ordered Mg$_{0.5}$Hg$_{0.5}$S$_{0.25}$Te$_{0.75}$ in P3m1, no. 156 | PBEsol | bulk modulus K: 41 GPa